zincite (ZnO), gold substituting for zinc, charge +2, spin 1/2, about Cs symmetry, nucleus: Zn with 4 O at 1.94 to 2.01 Å, 2.01 Å from the atom with the most spin, mean of 2 alike / HSE06 (remark: the isotropic part lacks core polarization) / principal ⁶⁷Zn hyperfine value (smallest in size): -13.2 MHz / principal ⁶⁷Zn hyperfine value (middle in size): -15.5 MHz / principal ⁶⁷Zn hyperfine value (largest in size): -19.8 MHz